Within HISS, Os on Ga's site in InGaZnO4 (space group P2/m) (with its cations ordered, net spin 2 μB at charge +3 and 1 μB at charge +2) (remark: the carrier changes its orbital on the way; from an extrapolated curve; such barriers missed their lab check, and real ones can be far lower) is found to have a ΔE$_b$ for electron capture, q = +3 (classical, from potential energy curves along the configuration coordinate) of 0.61 eV.

Gallium incorporated on the aluminum sublattice (Ga$_{\mathrm{Al}}$) in sapphire (aluminum oxide) (total magnetic moment 0 μB for q = 0 and 1 μB for q = -1) was studied in r²SCAN (remark: one charge is never the lowest (negative U); from an extrapolated curve; such barriers missed their lab check, and real ones can be far lower), where its ΔE$_b$ for electron capture, q = 0 (classical, from potential energy curves along the configuration coordinate) equals 0.33 eV and its Marcus barrier for electron capture in charge state 0 equals 0.35 eV.

Within HISS, chromium incorporated on the gallium sublattice (Cr$_{\mathrm{Ga}}$) in gallium(III) nitride (total magnetic moment 2 μB for q = +1 and 3 μB for q = 0) (remark: from an extrapolated curve; such barriers missed their lab check, and real ones can be far lower) is found to have a ΔE$_b$ for electron capture, q = +1 (classical, from potential energy curves along the configuration coordinate) of 0.39 eV.

Cr on Si's site in 4H-SiC (space group P63mc) (on the quasi-cubic site of Si, net spin 3 μB at charge -1 and 4 μB at charge -2) was studied in r²SCAN (remark: one charge would lose its carrier to a band; such barriers missed their lab check, and real ones can be far lower), where its ΔE$_b$ for electron capture, q = -1 (classical, from potential energy curves along the configuration coordinate) equals 0.16 eV and its Marcus barrier for electron capture in charge state -1 equals 0.16 eV.

Re on Hf's site in monoclinic HfO2 (space group P21/c) (net spin 1 μB at charge +2 and 2 μB at charge +1) was studied in HISS (remark: the host also self-traps holes; from an extrapolated curve; such barriers missed their lab check, and real ones can be far lower), where its hole capture barrier E$_b$ (classical, CCD, initial charge state q = +1) equals 0.33 eV.

Within r²SCAN, a selenium–selenium defect pair (Se$_{\mathrm{Si}}$–Se$_{\mathrm{Si}}$) in silicon (total magnetic moment 1 μB for q = +1 and 0 μB for q = 0) (remark: depends on the cell's size; from an extrapolated curve; such barriers missed their lab check, and real ones can be far lower) is found to have a ΔE$_b$ for electron capture, q = +1 (classical, from potential energy curves along the configuration coordinate) of 0.33 eV.

Rhenium incorporated on the silicon sublattice (Re$_{\mathrm{Si}}$) in β-silicon nitride (total magnetic moment 0 μB for q = -3 and 1 μB for q = -4) was studied in HISS (remark: one charge is never the lowest (negative U); an unsure charge correction; such barriers missed their lab check, and real ones can be far lower), where its ΔE$_b$ for electron capture, q = -3 (classical, from potential energy curves along the configuration coordinate) equals 0.07 eV and its Marcus barrier for electron capture in charge state -3 equals 0.08 eV.

Within HSE06, Ga on P's site in zinc-blende InP (space group F-43m) (net spin 3 μB at charge +1 and 2 μB at charge 0) (remark: the same atoms are lower as another defect; the spin is unsure; from an extrapolated curve; such barriers missed their lab check, and real ones can be far lower) is found to have a ΔE$_b$ for electron capture, q = +1 (classical, from potential energy curves along the configuration coordinate) of 0.22 eV.

Within HSE06, an arsenic–hydrogen defect pair (As$_{\mathrm{Si}}$–H$_{\mathrm{i}}$) in α-quartz silicon dioxide (space group P3$_2$21, #154) (net magnetization 1 μB (q = -1), 0 μB (q = -2), metastable geometry for q = -2) (remark: it has rearranged away from the named sites; one charge is never the lowest (negative U); the pair isn't bound at some charges; one vibration describes it poorly; such barriers missed their lab check, and real ones can be far lower) is found to have a ΔE$_b$ for electron capture, q = -1 (classical, from potential energy curves along the configuration coordinate) of 0.29 eV and a Marcus barrier for electron capture in charge state -1 of 0.25 eV.

Within HISS, nitrogen incorporated on the oxygen sublattice (N$_{\mathrm{O}}$) in beta-gallium(III) oxide (space group C2/m, #12) (O site, CN = 3 (Ga), d$_{avg}$ = 1.87 Å, M = 0 μB (q = +1), 1 μB (q = 0)) (remark: a lower electronic state was found; one vibration describes it poorly; the host also self-traps holes; such barriers missed their lab check, and real ones can be far lower) is found to have a hole capture barrier E$_b$ (classical, CCD, initial charge state q = 0) of 0.11 eV.

Within DD-r2SCAN, W on Ga's site in zinc-blende GaP (space group F-43m) (net spin 1 μB at charge 0 and 0 μB at charge -1) (remark: such barriers missed their lab check, and real ones can be far lower) is found to have a ΔE$_b$ for electron capture, q = 0 (classical, from potential energy curves along the configuration coordinate) of 1.59 eV and a Marcus barrier for electron capture in charge state 0 of 1.57 eV.